Computed values

We ran LAK on r2SCAN geometries on an O atom (bonded to 3 Ga; 3.60 Å from the defect) at interstitial H (charge +1; as a hydroxyl; nearest metals Ga at 2.4 Å, Ga at 2.5 Å, Ga at 2.7 Å, Ga at 2.7 Å and In at 3.5 Å) in amorphous In-Ga oxide (In:Ga = 1:5) (remark: such values missed their lab check; a learned potential made the glass; includes a lasting rearrangement of the glass) and found that its ¹⁷O QCC (C_Q) is 6.65 MHz.

When an O atom (bonded to 2 In and 2 Zn; 3.03 Å from the defect) at interstitial H (charge +1; as a hydroxyl; nearest metals Zn at 2.4 Å, Zn at 2.6 Å, In at 2.7 Å, In at 2.9 Å and In at 2.9 Å) in In-Zn-O in the amorphous phase (In:Zn at. ratio 2:1) is calculated with HSE06 on r2SCAN geometries (remark: such values missed their lab check; a learned potential made the glass; the sign means little, as η is near 1), the ¹⁷O QCC (C_Q) is 2.06 MHz.

When an O atom (bonded to 1 In and 3 Zn; 3.30 Å from the defect) at an O vacancy (charge +2; the missing O was bonded to 2 In and 2 Zn; nearest metals Zn at 1.9 Å, In at 1.9 Å, Zn at 2.0 Å, In at 2.5 Å and Zn at 3.0 Å) in amorphous In-Zn oxide (In:Zn = 1:2) is calculated with HSE06 on r2SCAN geometries (remark: such values missed their lab check; a learned potential made the glass), the ¹⁷O QCC (C_Q) is 2.23 MHz.

We ran HSE06 on r2SCAN geometries on an O atom (bonded to 3 In and 1 Zn; 2.77 Å from the defect) at interstitial H (charge -1; as H on metal; nearest metals In at 1.8 Å, Zn at 2.2 Å, In at 2.8 Å, In at 3.2 Å and In at 3.2 Å) in amorphous 10:1:1 indium-gallium-zinc oxide (remark: such values missed their lab check; a learned potential made the glass; usually not the lowest form at this charge; includes a lasting rearrangement of the glass) and found that its ¹⁷O QCC (C_Q) is 2.56 MHz.

We ran DFT (r2SCAN) on an O atom (of a hydroxyl; neighbours Ga at 1.96 Å (which has 4 O), Zn at 2.07 Å (4 O), Ga at 2.09 Å (4 O); H at 0.980 Å; 0.98 Å from the defect) at interstitial H (charge -1; as a hydroxyl; nearest metals Ga at 2.3 Å, Ga at 2.6 Å, Zn at 2.6 Å, Ga at 2.7 Å and In at 2.9 Å) in amorphous 3:2:1 indium-gallium-zinc oxide (remark: such values missed their lab check; a learned potential made the glass; it may ionize in a larger cell; metals trap two of the electrons, and in HSE06 such forms are almost never as stable as charge +1) and found that its ¹⁷O QCC (C_Q) is -4.74 MHz and its asymmetry parameter of the nuclear quadrupole interaction is 0.26.

When an O atom (bonded to 1 In, 1 Ga and 1 Zn; 2.93 Å from the defect) at an O vacancy holding one H (charge -1; as H on metal; the missing O was bonded to 2 In, 1 Ga and 1 Zn; nearest metals In at 1.8 Å, In at 2.2 Å, Ga at 2.4 Å, Zn at 2.8 Å and Zn at 3.4 Å) in amorphous 2:1:3 indium-gallium-zinc oxide is calculated with LAK on r2SCAN geometries (remark: such values missed their lab check; a learned potential made the glass; it may ionize in a larger cell; metals trap two of the electrons, and in HSE06 such forms are almost never as stable as charge +1; includes a lasting rearrangement of the glass), the ¹⁷O QCC (C_Q) is 4.47 MHz.

When an O atom (bonded to 3 In; 2.59 Å from the defect) at an O vacancy holding two H (charge 0; as two H on metals; the missing O was bonded to 1 In and 2 Ga; nearest metals Ga at 2.0 Å, Ga at 2.1 Å, In at 2.4 Å, In at 2.9 Å and Ga at 3.6 Å) in In-Ga-O in the amorphous phase (In:Ga at. ratio 2:1) is calculated with HSE06 on r2SCAN geometries (remark: such values missed their lab check; a learned potential made the glass), the ¹⁷O QCC (C_Q) is 6.26 MHz.

We ran HSE06 on r2SCAN geometries on an O atom (bonded to 3 In and 1 Ga at 2.07 to 2.39 Å) in In-Ga-O in the amorphous phase (In:Ga at. ratio 3:1) (defect-free, melt-quenched sample 5) (remark: such values missed their lab check; a learned potential made the glass; the sign means little, as η is near 1) and found that its ¹⁷O QCC (C_Q) is 1.29 MHz.

When an O atom (bonded to 1 Ga and 2 Zn; 2.45 Å from the defect) at an O vacancy with one H 2.0 Å away (charge -1; as H on metal; the missing O was bonded to 2 Ga and 2 Zn; the metals nearest to the vacant site are Ga at 1.5 Å, Zn at 1.6 Å, Ga at 2.0 Å, Zn at 2.7 Å and Zn at 2.8 Å) in amorphous Ga-Zn oxide (Ga:Zn = 2:1) is calculated with HSE06 on r2SCAN geometries (remark: such values missed their lab check; a learned potential made the glass; metals trap two of the electrons), the ¹⁷O QCC (C_Q) is 3.62 MHz.

When an O atom (bonded to 1 In and 3 Zn; 2.22 Å from the defect) at an O vacancy (charge +2; the missing O was bonded to 1 In, 1 Ga and 2 Zn; nearest metals Zn at 2.1 Å, Zn at 2.3 Å, Ga at 2.3 Å, In at 2.6 Å and Ga at 2.9 Å) in amorphous 1:1:4 indium-gallium-zinc oxide is calculated with LAK on r2SCAN geometries (remark: such values missed their lab check; a learned potential made the glass), the ¹⁷O QCC (C_Q) is -2.35 MHz.

We ran DFT (r2SCAN) on an O atom (bonded to 2 In and 1 Zn at 1.94 to 2.19 Å) in amorphous In-Ga-Zn oxide (In:Ga:Zn = 5:1:6) (defect-free, quenched sample 5) (remark: such values missed their lab check; a learned potential made the glass) and found that its ¹⁷O QCC (C_Q) is 4.22 MHz and its asymmetry parameter of the nuclear quadrupole interaction is 0.54.

We ran DFT (r2SCAN) on an O atom (bonded to 2 In, 1 Ga and 1 Zn at 1.87 to 2.23 Å) in amorphous In-Ga-Zn oxide (In:Ga:Zn = 2:3:1) (defect-free, quenched sample 8) (remark: such values missed their lab check; a learned potential made the glass) and found that its ¹⁷O QCC (C_Q) is 2.84 MHz and its asymmetry parameter of the nuclear quadrupole interaction is 0.81.

We ran HSE06 on r2SCAN geometries on an O atom (bonded to 2 In and 1 Ga; to 3 In and 1 Ga without the defect; 3.23 Å from the defect) at interstitial H (charge -1; as a hydroxyl; nearest metals In at 2.4 Å, In at 2.7 Å, In at 2.7 Å, In at 3.0 Å and Ga at 3.2 Å) in amorphous 3:1:1 indium-gallium-zinc oxide (remark: such values missed their lab check; a learned potential made the glass; the structure isn't a minimum in HSE06; it may ionize in a larger cell; metals trap two of the electrons, and in HSE06 such forms are almost never as stable as charge +1) and found that its ¹⁷O QCC (C_Q) is 6.15 MHz.

When an O atom (bonded to 4 Ga at 1.89 to 2.04 Å) in Ga-Zn-O in the amorphous phase (Ga:Zn at. ratio 5:1) (defect-free, melt-quenched sample 8) is calculated with HSE06 on r2SCAN geometries (remark: such values missed their lab check; a learned potential made the glass), the ¹⁷O QCC (C_Q) is 1.67 MHz.

When an O atom (bonded to 3 Ga; 2.58 Å from the defect) at an O vacancy holding one H (charge -1; as H on metal; the missing O was bonded to 1 In and 2 Ga; nearest metals Ga at 1.7 Å, Ga at 1.9 Å, In at 2.2 Å, In at 3.2 Å and Ga at 3.5 Å) in In-Ga-O in the amorphous phase (In:Ga at. ratio 1:2) is calculated with DFT (r2SCAN) (remark: such values missed their lab check; a learned potential made the glass; the structure isn't a minimum in HSE06; metals trap two of the electrons, and in HSE06 such forms are almost never as stable as charge +1), the ¹⁷O QCC (C_Q) is 6.72 MHz and the asymmetry parameter of the nuclear quadrupole interaction is 0.28.

When an O atom (bonded to 1 Ga and 2 Zn; 2.01 Å from the defect) at interstitial H (charge +1; as a hydroxyl; nearest metals Ga at 2.4 Å, Zn at 2.5 Å, Zn at 2.6 Å, Zn at 2.8 Å and Ga at 2.9 Å) in Ga-Zn-O in the amorphous phase (Ga:Zn at. ratio 1:2) is calculated with DFT (r2SCAN) (remark: such values missed their lab check; a learned potential made the glass; includes a lasting rearrangement of the glass), the ¹⁷O QCC (C_Q) is 4.13 MHz and the asymmetry parameter of the nuclear quadrupole interaction is 0.46.